Simulation summary

| Compound | Case | Functional | Remark | Result |
|---|---|---|---|---|
| amorphous In-Ga-Zn oxide (In:Ga:Zn = 1:4:1) | O atom (neighbours Ga at 1.80 Å (which has 4 O), Ga at 1.81 Å (4 O)), defect-free, quenched sample 4, rearranged to a lower form, 1 eV broadening, energy scale calibrated to ZnO's measured peak | LAK with a full core hole on r2SCAN geometries | not checked against measurements; a learned potential made the glass | maximum cross-section σ_max of the 1st of 3 O K-edge absorption peaks 1.13 Mb; O K-edge XAS peak cross-section (peak 2 of 3) 0.70 Mb; O K-edge NEXAFS cross section at the 3rd of 3 maxima 0.34 Mb |
| a-GaZnO (Ga:Zn = 1:5) | O atom (bonded to 3 Ga; 3.85 Å from the defect) at interstitial H (charge -1; as a hydroxyl; nearest metals Ga at 2.4 Å, Zn at 2.6 Å, Zn at 2.7 Å, Zn at 2.8 Å and Zn at 2.8 Å) | DFT (r2SCAN) | such values missed their lab check; a learned potential made the glass; metals trap two of the electrons, and in HSE06 such forms are almost never as stable as charge +1; includes a lasting rearrangement of the glass | ¹⁷O quadrupolar coupling constant C_Q 6.03 MHz; η (EFG) 0.21 |
| GaMe3 adsorbed on bare rutile GeO2(110) | molecular adsorption, coverage 0.93 nm⁻² | HSE06-D3//r2SCAN+rVV10 | not checked against measurements; depends on the slab's thickness; at best metastable, as a reacted form is lower in r2SCAN+rVV10 | E_slab+ads − E_slab − E_ads,free -0.96 eV |
| an SnS-type monolayer of PbSnSeTe (Sn and Se above, Pb and Te below) | uniform polarization reversal at fixed lattice | DFT (PBEsol) | not checked against measurements | energy barrier for polarization reversal 21.59 meV per 4-atom cell |
| Ti(N(CH3)2)3Cp adsorbed on Si-terminated C54-TiSi2(111) precovered with 17.6 Ti per nm² | lateral cell area: 1.82 nm² | r2SCAN+rVV10//rev-vdW-DF2 | the same calculation in rev-vdW-DF2 missed its lab check on clean surfaces; it binds differently on the clean surface | weakening of adsorption relative to the clean surface (positive if weaker) -2.42 eV |
| wurtzite ZnO with Zr on 2.08% of the cation sites and compensating vacancies on 2.08% of the cation sites | stress-free, one quasi-random Zn46ZrO48 cell | hybrid DFT (HSE06) | not checked against measurements | electromechanical coupling coefficient k_t² 6.2 % |
| clean SrO-terminated (001) surface of tetragonal SrTiO3 | etch step CH2F2(g) → CH2F (on 1 O and 1 Sr) + F (on 2 Sr), with the surface's Ti-O and Sr-O parted (CH2F2 breaking its C-F bond), A = 1.21 nm² per surface cell | ωB97M-V//r2SCAN+rVV10 | not checked against measurements | forward activation barrier starting from the adsorbed reactant 2.13 eV; transition-state energy relative to the separated reactants 1.59 eV; barrier height for the reverse reaction 3.92 eV |
| tetragonal (P42/nmc) HfO2 with Nd on 6.25% of the cation sites and compensating vacancies on 1.56% of the O sites | clamped to the polar phase's (111) plane at +2% biaxial strain, in its own lowest orientation, one quasi-random Hf30Nd2O63 cell | DFT-LDA | the same calculation in r2SCAN+rVV10 missed its lab check; the tetragonal cell is distorted, and is tetragonal only on average | ΔE vs. polar Pca21 film 4.9 meV per formula unit |
| bilayer of MoSiGeN4 (N-Ge-N-Mo-N-Si-N from the bottom) on WSi2N4 in AbBcBbA BaAcAaB stacking | stacking listed bottom to top, anions in uppercase, layers strained to a common in-plane lattice constant | HSE06-D3(BJ) on r2SCAN+rVV10 geometries | not checked against measurements | electrostatic potential offset between vacuum plateaus (top minus bottom) 653.9 mV |
| amorphous In-Ga-Zn oxide (In:Ga:Zn = 1:1:2) | O atom (of a hydroxyl; neighbours Zn at 1.90 Å (which has 4 O), Zn at 2.03 Å (4 O), Zn at 2.19 Å (4 O); H at 1.001 Å; 1.0 Å from the defect) at interstitial H (charge -1; as a hydroxyl; nearest metals Zn at 2.4 Å, Zn at 2.5 Å, Zn at 2.6 Å, Zn at 2.7 Å and In at 2.8 Å) | DFT (r2SCAN) | such values missed their lab check; a learned potential made the glass; it may ionize in a larger cell; metals trap two of the electrons, and in HSE06 such forms are almost never as stable as charge +1; the sign means little, as η is near 1 | ¹⁷O quadrupolar coupling constant C_Q 4.46 MHz; η (EFG) 0.95 |
| bare β-Si3N4 (0001) surface | C atom (bonded to 3 H and Pt; C-Pt 2.03 Å; one of 2 alike) of intact adsorbed Pt(MeCp)Me3, at a coverage of 0.67/nm² | HSE06 ΔSCF on r2SCAN+rVV10 geometries | its lab check passed, but had no case like this; the surface is metastable, as it has a lower form; partly dissociated, with a bond stretched by over 18%; at best metastable, as a reacted form is lower | C 1s core-level binding energy (CLBE, from the surface's pre-adsorption vacuum level, aligned to one measured peak) 289.36 eV |
| Si–N bond cleavage by aqueous HF2⁻ in the silicon nitride cluster model SiF3-NHSiH3 | explicit solvation by 6 further H2O, 1 mol dm⁻³ etchant, by an associative mechanism | ωB97M-V/C-PCM//B3LYP-D4 | this method missed its lab check | Gibbs free energy of the reactant complex relative to the separated reactants at 25 °C 42.7 kJ/mol; Gibbs energy change from the separated reactants to the first intermediate (adduct) at 25 °C 11.2 kJ/mol; relative Gibbs energy of TS2 (4 H transfers, 25 °C, separated reactants = 0) 19.9 kJ/mol; ΔG of the second intermediate vs. separated reactants (adduct, 25 °C) 10.4 kJ/mol; G_rel of the 3rd TS (2 H transfers, T = 25 °C, separated reactants as reference) 11.4 kJ/mol; free energy of adduct intermediate IM3 with respect to the isolated reactants at 25 °C -5.6 kJ/mol |
| clean RuAl(110) | ordered monolayer of the thiol C12H10S (R-SH → RS* + ½ H2, R = biphenyl-4-yl), molecular coverage 3.99 nm⁻², 2 per periodic cell | rev-vdW-DF2 | this kind of calculation missed its lab check; r2SCAN+rVV10's magnetism here may be an artefact | monolayer thickness (top atom of the uncoated surface to top atom of the molecules, excluding H) 9.1 Å |
| adlayer of IrCp on Ir(100) | lateral cell area: 1.86 nm² | rev-vdW-DF2 | a forced packing, past saturation | work function for an areal density of 5.4 adsorbates per nm² 3.89 eV; mean Bader partial charge summed over each adsorbate, at 5.4 adsorbates per square nanometer -0.01 e |
| rutile SnO2 | Zn_Sn–Sb_Sn center, charge +1, spin 1, about C1 symmetry, nucleus: Sn with 6 O at 2.00 to 2.16 Å, 2.16 Å from the atom with the most spin, mean of 2 alike | hybrid DFT (HSE06) | - | Voronoi spin population of the atom -0.007 electrons; s-orbital spin population in the atom's PAW sphere -0.003 electrons; spin-up minus spin-down p occupation in the atom's PAW sphere -0.007 electrons; integrated d spin density inside the atomic PAW sphere -0.003 electrons; f-projected spin magnetization within the atom's PAW sphere 0.001 electrons |
| cubic In2O3 | As_O defect, charge +2, spin 1/2, about C1 symmetry, nucleus: In with 5 O at 2.09 to 2.24 Å and 1 As at 2.76 Å, 2.76 Å from the atom with the most spin | hybrid DFT (HSE06) | this charge is never the stable one; the isotropic part lacks core polarization | ¹¹⁵In hyperfine A-tensor eigenvalue with the smallest absolute value -27.9 MHz; ¹¹⁵In A-tensor principal component (middle in magnitude) 28.7 MHz; ¹¹⁵In HFC tensor principal value of greatest magnitude -30.8 MHz |